Computed values

A Cr-on-Ga substitution (CrGa) in GaP (charge -2, spin 5/2, about Td symmetry, nucleus: P with 4 Ga at 2.35 to 2.36 Å, 9.74 Å from the atom with the most spin, mean of 12 alike) was studied in r2SCAN on HSE06 geometries (remark: the isotropic part lacks core polarization), where its isotropic ³¹P hyperfine coupling a equals 2.21 MHz and its axial ³¹P hyperfine coupling b (A∥ = a + 2b) equals 0.10 MHz.